First-principles data

1. K2Cu3FeF12 (P-1, #2): r2SCAN+U ΔEf -2.30 eV atom⁻¹